MnAu4Zn3 [I4/mmm]
functional: MACE-MPA-0 (machine-learned potential)
bulk modulus: 117 GPa

BaNd2O4 [No. 63]
functional: MACE-MPA-0 (machine-learned potential)
bulk modulus: 95 GPa

Mg3La3Pt2Li [No. 189]
functional: PET-OMat-S (machine-learned potential)
bulk modulus: 52 GPa

AuSnBi [No. 216]
functional: rVV10
bulk modulus: 60 GPa

Na2HgSnCl6 [No. 146]
functional: r2SCAN
bulk modulus: 29 GPa

Nb3Mo3GaGe [No. 146], in the unit cell of Nb3Mo3SnGe
functional: PET-OMAD-S (machine-learned potential)
bulk modulus: 160 GPa

ilmenite-type ZnSiO3 [R-3]
functional: WC
bulk modulus: 209 GPa
measured: bulk modulus = 216 GPa (ilmenite, static compression XRD)

TiV2N [No. 129], in the unit cell of ZrV2N
functional: PET-OMat-S (machine-learned potential)
bulk modulus: 135 GPa

ordered Mg0.5Cd0.5Y3In2 [No. 123]
functional: r2SCAN
bulk modulus: 60 GPa

HfRh2Al5 [No. 8]
functional: PET-OMAD-S (machine-learned potential)
bulk modulus: 123 GPa

Sr6SnO8 [No. 225]
functional: PBEsol
bulk modulus: 91 GPa

CaCu2SiSe3Te [No. 8], ordered, space group Cm, 44% unlike pairs
functional: PET-MAD-S 1.6 (machine-learned potential)
remark: doubtful
bulk modulus: 48 GPa

Hf3GeO8 [No. 121]
functional: SevenNet-l3i5+D3(BJ) (machine-learned potential)
bulk modulus: 217 GPa

Ta2V2HfCr7Mo4 [No. 121]
functional: SevenNet-l3i5 (machine-learned potential)
bulk modulus: 227 GPa

MgTaAg6 [No. 123]
functional: SevenNet-0 (machine-learned potential)
bulk modulus: 93 GPa

TiCu3 [Pm-3m]
functional: PBEsol
bulk modulus: 144 GPa